Simulation summary

compound  system  method  remark  result
m-HfO2 (001) slab in vacuum (P21/c, 6 cation layers)  at -1.5% biaxial strain, bare  r2SCAN on r2SCAN+rVV10 geometries  not checked against measurements  γ_surf (mean of both faces, relative to the equally strained crystal) 1.70 J/m²; energy above the unstrained bulk P21/c phase 478.8 meV per cation; bulk energy difference ΔE (equally strained parent crystal minus unstrained monoclinic P21/c) 27.4 meV per cation; absolute value of the vacuum-level discontinuity across the film 0.00 eV
gaseous Al(GeH3)Cl2  name: dichloro(germyl)aluminium  binary-encounter-Bethe (BEB) theory on Hartree-Fock orbitals with an ωB97M-V threshold  not checked against measurements  maximum total electron ionization cross section σ_max 13.2 Å²; electron energy at the peak of the ionisation cross section 64 eV
perovskite CaZrO3  (111) film at -2% biaxial strain, space group P21/c, pseudocubic axes a ≤ b ≤ c, single domain at 0 K and fixed strain  DFT (PBEsol)  not checked against measurements  lowest eigenvalue of ε(0) 28.7; median eigenvalue of the static permittivity tensor εs 29.4; highest principal value of the static permittivity tensor 47.9
gaseous Zn(EtCp)2  name: bis(ethylcyclopentadienyl)zinc  binary-encounter-Bethe (BEB) theory on Hartree-Fock orbitals with an ωB97M-V threshold  not checked against measurements  total cross section for ionization by electron impact at 8 eV 0.166 Å²; total cross section for ionization by electron impact at 10 eV 1.46 Å²; total cross section for ionization by electron impact at 12 eV 3.05 Å²; total cross section for ionization by electron impact at 15 eV 6.01 Å²; total cross section for ionization by electron impact at 20 eV 13.0 Å²; total cross section for ionization by electron impact at 30 eV 23.6 Å²
gaseous CaI2  name: calcium diiodide  ωB97M-V//ωB97X-D3(BJ)  not checked against measurements; probably a little low, as the bonds to iodine come out too short  vertical EA 0.91 eV; anion vertical detachment energy 1.33 eV
ZrO2:Ca (Pca2₁, 3.12% cation-site substitution, 1.56% of O sites vacant for charge balance)  (111) film at -3% biaxial strain, one quasi-random Zr31CaO63 cell  r2SCAN+rVV10  -  Q_Bader(Ca), mean 1.57 e; Q_Bader(Zr), mean 2.68 e; Q_Bader(O), mean -1.34 e
amorphous In-Ga-Zn oxide (In:Ga:Zn = 1:3:6)  Ga atom (with a share of the trapped electrons; neighbours O at 1.82, 1.90 and 1.91 Å; nearest metal Ga at 2.35 Å; 6.42 Å from the defect) at interstitial H (charge -1; as a hydroxyl; nearest metals Zn at 2.3 Å, Zn at 2.4 Å, Ga at 2.4 Å, Zn at 2.7 Å and Zn at 2.9 Å)  DFT (r2SCAN)  not checked against measurements; a learned potential made the glass; metals trap two of the electrons, and in HSE06 such forms are almost never as stable as charge +1; without the cell's charged background, about 0.2 eV higher per unit of positive charge; with the core hole its sign may differ  initial-state contribution to the Ga 1s binding energy shift from the average over Ga atoms in the defect-free film 0.00 eV; Ga 1s BE shift (initial state only, same atom, defective minus pristine) -0.37 eV
polar o-ZrO2 with 6.25% of the cations replaced by Ge  (001) film at -2% biaxial strain, one quasi-random Zr30Ge2O64 cell, uniform polarization reversal through the tetragonal structure  DFT (LDA)  the same calculation in r2SCAN+rVV10 missed its lab check; real films switch at far lower fields  Ec,int from the path's maximum slope, forward direction 14.0 MV/cm; backward intrinsic coercive field (maximum-slope estimate from the switching path) 12.0 MV/cm
gas-phase dissociative electron attachment e⁻ + GeH2(SMe2) → GeH2⁻ + Me2S  -  r2SCAN-D4//ωB97X-D3(BJ)  not checked against measurements  thermochemical reaction threshold ΔE(0 K) -0.14 eV
gaseous GeCl3(Me-amd)  name: trichloro(N,N'-dimethylacetamidinato)germane  ωB97X-D3(BJ)  -  ZPE 3.741 eV
high-pressure monoclinic NbS3  r2SCAN structure, axes b < a < c  HSE06 + Boltzmann transport with a constant mean free path  not checked against measurements; without dispersion, so weakly bound layers or chains may lie too far apart  Δρ⊥/ρ0 (orbital, averaged over three axes, Bλ = 100 T·nm) 2.8 %; Δρ⊥/ρ0 (orbital, averaged over three axes, Bλ = 1000 T·nm) 150 %; longitudinal orbital magnetoresistance Δρ/ρ at Bℓ = 100 T nm, averaged over three axes 1.2 %; longitudinal orbital magnetoresistance Δρ/ρ at Bℓ = 1000 T nm, averaged over three axes 31 %
GeH4/hydroxylated m-ZrO2(-111), bridging OH density 4.5 nm⁻²  coverage 0.75 per nm², intact  HSE06-D3//r2SCAN+rVV10  not checked against measurements  E_slab+ads − E_slab − E_ads,free -0.51 eV